Computed values

Calculations on lithium replacing aluminum in corundum (aluminum(III) oxide) (charge -2, atom: Al with 6 O at 1.88 to 1.94 Å, 2.7 Å from the defect) with HSE06 ΔSCF on r2SCAN geometries (remark: such values missed their lab check, which had only other elements) yield a ΔBE(Al 2p) vs. defect-free bulk of -1.22 eV.